otherwise clean Si(001)-2×1 with an in-plane strain of +3.0%, reaction PH2* → PH* + H* (decomposition of an adsorbed fragment; the group's H moves to a surface Si atom that is two bonds from its site, and its P atom bonds to a surface Si atom that is two bonds from its site) at the two atoms of one dimer (Si-PH2 and Si-H), 2.51 nm² supercell / HSE06-D3(BJ)//r2SCAN+rVV10 (remark: r2SCAN+rVV10 missed its lab check on barriers; a bare dimer is flat rather than buckled in some state; a spin crossing wasn't calculated; on this stretched face a flat dimer may be lower) / activation barrier (from the start of the path) 0.94 eV / overall barrier (largest rise from any state to a later one) 1.02 eV
a-SiO$_2$ surface, OH coverage 4.1 nm⁻², etch step (*O)3Si(OH) + HF(g) → (*O)3SiF + H2O(g) (HF replacing OH), initial d(Si–O) = 1.60, 1.63, 1.64, 1.64 Å at one Si site, 1.45 nm² supercell / ωB97M-V//r2SCAN+rVV10 with a CCSD(T) cluster correction (remark: r2SCAN+rVV10 missed its lab check on barriers; one patch of a glass that a learned potential made; one site of one small amorphous model; the surface is metastable, as it has a lower form) / activation barrier (from the adsorbed state) 1.39 eV / transition-state energy (relative to the separated reactants) 0.92 eV / reverse barrier (from the adsorbed products) 1.45 eV
β-Si$_3$N$_4$(0001) with surface group densities of 6.0 nm⁻² (OH) and 6.0 nm⁻² (NH), reaction Ru(chd)(CO)3 → Ru(chd)(CO)2* + CO (Ru(chd)(CO)3 = tricarbonyl(1,3-cyclohexadiene)ruthenium), surface cell area 1.50 nm² / rev-vdW-DF2//r2SCAN+rVV10 (remark: r2SCAN+rVV10 missed its lab check on barriers; the slab has a lower form) / activation barrier (from the adsorbed state) 1.53 eV / transition-state energy (relative to the separated reactants) 1.00 eV
Cl-terminated Si(001)-(2×1) with a subsurface Ge neighbour (one atom, just below the reaction site), reaction SiCl2(g) + Cl* → SiCl3* (insertion in a surface bond) at a surface Si atom, 2.36 nm² supercell / RPBE//r2SCAN+rVV10 (remark: not checked against measurements) / activation barrier (from the adsorbed state) 0.84 eV / transition-state energy (relative to the separated reactants) 0.98 eV / reverse barrier 1.29 eV / overall barrier (largest rise from any state to a later one) 0.98 eV
amorphous Al2O3, reaction Al-O + H2S → Al-SH + H-O of one molecule with one Al-O bond, at the bond with the lowest transition state found / r2SCAN on r2SCAN+rVV10 geometries (remark: barely checked against measurements; a learned potential made the glass; probably about 0.2 eV too low, to judge by coupled cluster on molecules; the search is unsure in glasses with a metal; the molecule may have easier ways to react; the attacked bond doesn't fully break; a higher saddle may lie on the way) / activation barrier (from the molecule's lowest state beside the bond) 0.31 eV
hydroxylated monoclinic ZrO2(-111), with 4.5 bridging OH per nm², carrying the product of Mo(CO)6 → Mo(CO)5* + CO, reaction Mo(CO)5* + H2 → Mo(CO)5(H2) (which leaves the surface), surface cell area 1.33 nm² / HSE06-D3(BJ)//r2SCAN+rVV10 (remark: not checked against measurements) / activation barrier (from the adsorbed state) 1.05 eV / transition-state energy (relative to the separated reactants) 0.83 eV / reaction energy (from the separated reactants to the adsorbed products) 0.50 eV / reaction energy (from the separated reactants to the separated products) 1.32 eV / desorption energy of the gaseous product 0.81 eV
Ge(100)-(2×1), with one H on each dimer atom, etch step (*Ge)2(*GeH)GeH + HF(g) + H2O(g) → (*Ge)2GeHF + *GeH2 + H2O(g) (HF breaking the Ge-Ge dimer bond, with H2O as the proton's relay), 1.28 nm² cell / RPBE//r2SCAN+rVV10 (remark: r2SCAN+rVV10 missed its lab check on barriers) / activation barrier (from the adsorbed state) 1.56 eV / transition-state energy (relative to the separated reactants) 1.34 eV / reverse barrier (from the adsorbed products) 1.33 eV
otherwise clean AlN(10-10), reaction C2H5* + H* → C2H6(g) (recombinative desorption) at two bonded surface atoms (Al-C2H5 and N-H), 1.23 nm² cell / rev-vdW-DF2//r2SCAN+rVV10 (remark: r2SCAN+rVV10 missed its lab check on barriers) / activation barrier 1.79 eV / reverse barrier (from the adsorbed products) 0.75 eV
amorphous HfO$_2$ surface bearing 6.7 OH groups per nm², reaction C5H13O3Si* + H* → C5H14O3Si at a full inhibitor layer of trimethoxy(propyl)silane (bound by Si(nPr)(OMe)3 + H* → SiC5H13O2* + CH4O; 2.5 per nm²), surface cell area 1.19 nm² / rev-vdW-DF2//r2SCAN+rVV10 (remark: r2SCAN+rVV10 missed its lab check on layers' densities and losses; a higher saddle may lie on the way; one patch of a glass that a learned potential made) / activation barrier 1.03 eV